Calculated properties

lone Cu adatom on an Ta-doped Cu(111) surface (1/4 of top-layer sites substituted); RPBE (remark: the same calculation in r2SCAN+rVV10 missed its lab check on metal adatoms; the added element's arrangement is assumed); adatom binding energy relative to the free atom (negative = bound) -2.469 eV